Compound, System, Theory, Remark, Harmonic freq. (intensity-weighted avg.) [cm-1]
(101) surface of α-cristobalite SiO₂ with 4.9 Q³ silanols/nm², "band of the umbrella of CH3 bonded to Al (2 modes per cell) at the reacting site after the step Hf-O-H* + AlMe3 → Hf-O-AlMe2* + CH4 (earlier: HfCl4 binds at O-H and loses Cl as HCl, then H2O replaces the grafted group's Cl with OH, releasing HCl (three times)), cell area 1.6 nm²", PBEsol, such values missed their lab check in r2SCAN+rVV10; the product may have lower forms, 1129